Calculated properties

4H-SiC, substitutional Mg on the Si site complexed with antisite C on the Si sublattice, 4H polytype, charge -2, C1 symmetry, atom: the defect's C, with 4 C as neighbours by r2SCAN → single-atom (Einstein) wavenumber (stiffest axis, with all other atoms held) 750 cm-1, single-atom (Einstein) wavenumber (middle axis, with all other atoms held) 675 cm-1, single-atom (Einstein) wavenumber (softest axis, with all other atoms held) 668 cm-1
HfZrO4 (space group Pc, No. 7), substitutional Sc on the Hf site complexed with substitutional C on the O site, polar orthorhombic phase, Hf and Zr in alternate (001) planes, charge -1, at a 3-fold site of O, C1 symmetry, atom: the defect's C, with 1 O, 2 Zr, 1 Hf and 1 Sc as neighbours by r2SCAN → single-atom (Einstein) wavenumber (stiffest axis, with all other atoms held) 714 cm-1, single-atom (Einstein) wavenumber (middle axis, with all other atoms held) 638 cm-1, single-atom (Einstein) wavenumber (softest axis, with all other atoms held) 488 cm-1